BaSrH3NO6 (P-6, No. 174); PBE+D3; electron effective mass 3.11 m_e
SnGe (P6_3mc, No. 186); PET-OMAD-S (machine-learned potential); formation energy 0.04 eV/atom
WO2 (P6_3/mmc, No. 194), neutral W vacancy, simulation box of 24 atoms; LDA; calculated gap between filled and empty levels 0.000 eV
PdTe2 (Pa-3, No. 205), (0 0 1) face, d_slab = 13.1 Å; PET-MAD-S 1.6 (machine-learned potential); surface energy 0.18 J/m2
GeSb2Se4 (R3m, No. 160); LDA; volume 24.4 Å³/atom
Si4Ge3C (P-43m, No. 215); PBE; density 3.851 g/cm³; mean distance to the nearest neighbour 2.164 Å; lattice constant a 5.284 Å; mean distance from Ge to its 4 nearest neighbours 2.386 Å; mean distance from C to its 4 nearest neighbours 2.031 Å
wurtzite InSb (P63mc), (11-20) surface, 4.7 Å film; PBE+D3; surface energy 0.41 J/m2
zincblende HgTe, (1 1 0) face, d_slab = 9.4 Å; PBE; surface energy 0.11 J/m2
black As, 2D slab, 1-layer slab; PBE+D3; ionization potential 4.46 eV
w-BN, (11-20) face, d_slab = 8.9 Å; PBE; mean distance to the nearest neighbour 1.513 Å; distance between the film's outermost nuclei 7.582 Å; shortest distance between two atoms 1.417 Å
WTiC2, (11-20)-oriented slab, thickness ≈ 8 Å, indexed as {110} in the underlying cubic cell, Nb substituted for the outermost Ti; PBE; density of states within about 0.2 eV of the Fermi level 0.551 states/eV per atom
Hf2TiSnO8 (P2, No. 3), N-on-O substitution (site 4 of 4), 1-in-32 replacement; SevenNet-0 (machine-learned potential); substitution energy 4.56 eV
WSiC2 (P3m1, No. 156); PBEsol; density of states within about 0.2 eV of the Fermi level 0.265 states/eV per atom; mean Fermi velocity 4.645 10⁵ m/s
Cs3TlSn2Cl12 (P-4m2, No. 115); LDA; electron effective mass 0.53 m_e
TiVSi4 (P2/c, No. 13), (0 1 0) face, d_slab = 16.9 Å; PET-OMat-S (machine-learned potential); surface energy 1.74 J/m2
Ge4Te3Se, 2D slab; PBE; electron affinity 3.44 eV
In3Al3Sb2PAs3 (P31m); PBE; density 4.575 g/cm³; mean distance to the nearest neighbour 2.540 Å; lattice constant a 7.419 Å; lattice constant c 7.041 Å; mean distance from P to its 4 nearest neighbours 2.466 Å; mean distance from Sb to its 4 nearest neighbours 2.745 Å
SnSiGe2O8 (P-1, No. 2); PBEsol; hole mass (harmonic mean over directions) 1.330 m_e; shear modulus (Hill average) 131.2 GPa; Young's modulus (Hill average) 331.2 GPa; highest zone-centre vibration of the computed cell 818.7 cm⁻¹; energy of mixing from SnSi3O8 and SnGe3O8 in the C2/m structure 9.754 meV/atom; Poisson's ratio (Hill average) 0.263
In4TeSe2S (P3m1, No. 156), P-on-Se substitution (site 2 of 2), with 25% phosphorus; LDA (remark: doubtful); net spin moment of the cell 0.140 μB; largest spin moment on one atom 0.041 μB
Fe2Sc3InS8 (R-3m, No. 166); PBEsol (remark: doubtful); density of states within about 0.4 eV of the Fermi level 0.457 states/eV per atom; spin polarisation near the Fermi level -96.17 %
α-Ga2O3 (R-3c, No. 167), (0001) face, d_slab = 6.7 Å; PBEsol; ionization potential 7.20 eV
Si2GeSn (R3m, No. 160), (11-20) face, 8.2-Å-thick slab passivated with hydrogen; rSCAN; ionization potential 4.77 eV
3R-MoTe2 (R3m), sheet, 1 layer; LDA; calculated band gap 1.09 eV [lab value: MoTe2 (phase not stated): optical gap 1.1 eV (monolayer, approximate optical transition energy)]
TiWO4 (P-42_1m, No. 113), (1 0 0) face, d_slab = 9.6 Å; r2SCAN; surface energy 1.14 J/m2
Si3Ge3N8 (R-3m, No. 166); PET-OMAD-S (machine-learned potential); bulk modulus 269 GPa
ZrSnS4 (P2/m, No. 10), 2D slab, 1-layer slab; rSCAN (remark: doubtful: it includes the strain energy of another functional's geometry); formation energy -1.09 eV/atom
hcp Pt (P63/mmc), (11-20) surface, 6.9 Å film; PBE; surface energy 1.69 J/m2 [lab value: Pt (Fm-3m): mean surface energy 2.28 J/m² (solid at melting point)]
Sb2AsClBr2 (Pmn2_1, No. 31), 2D slab, 2-layer; PBE+D3(BJ) (remark: doubtful: the cells may differ in a second way, such as a distortion that only some of them made, so their differences needn't come from the stated change); cleavage energy -0.41 J/m2
TiTa2NbC4 (Cmmm); LAK; density of states within about 0.4 eV of the Fermi level 0.301 states/eV per atom
In2SeS (P2_1/m, No. 11); PET-MAD-S 1.6+D3(BJ) (machine-learned potential); volume 25.1 Å³/atom
WGeSi (Cmcm, No. 63), (0 0 1) face, d_slab = 4.6 Å; LDA; density of states within about 0.2 eV of the Fermi level 0.908 states/eV per atom
ZnCdGe2As4 (I-4, No. 82); PBE; volume 25.0 Å³/atom